crystal & system & method & remark & net growth per cycle (GPC) of Ni at 100 °C [atoms/nm²] & net growth per cycle (GPC) of Si at 100 °C [atoms/nm²] \\
\hline
thermal ALD of NiSi2 on Si-terminated NiSi2(111) from NiCp(NO), then SiH4, then H2 & doses: 10 Pa for 2 s then 100 Pa for 10 s then 100 Pa for 10 s, with 5 s purges & a mean-field microkinetic model on rev-vdW-DF2 (worse than guessing on published processes) & this model missed its lab check; growth from the precursor alone may be false; the model has no sink for the precursor's carbon, so any that stays limits growth; saturation is unsure, as dense layers rebuild the surface; no growth of NiSi2, with solid Si3N4 favoured; that may be false, as this functional puts deposition too far uphill & 0.00 & 0.00 \\
thermal ALD of NiSi on Ni/Si-terminated NiSi(111) from Ni(dmap)2, then SiH3CH3 & doses: 10 Pa for 2 s then 100 Pa for 10 s, with 5 s purges, dmap: 1-dimethylamino-2-propoxide & a mean-field microkinetic model on rev-vdW-DF2 (worse than guessing on published processes) & this model missed its lab check; the precursor already loosens a ligand as it lands; the model has no sink for the precursor's carbon, so any that stays limits growth; saturation is unsure, as dense layers rebuild the surface; no growth of NiSi, with solid SiO2 favoured; that may be false, as this functional puts deposition too far uphill & 0.00 & 0.00 \\